Within r2SCAN+rVV10, the (001) face of fluorinated anatase TiO2 with terminal F at 4.7 nm⁻² and a HF coverage of 4.7 nm⁻² (in-plane supercell area: 1.28 nm2) (remark: a rebuilt layer, which a real surface needn't reach; from a provisional projection) is found to have a ⟨ICOHP⟩ of F–Ti bonds, added F bound to 2 Ti of -3.49 eV and an average covalent bond order ICOBI between F and Ti for newly added F bonded to 2 Ti of 0.40.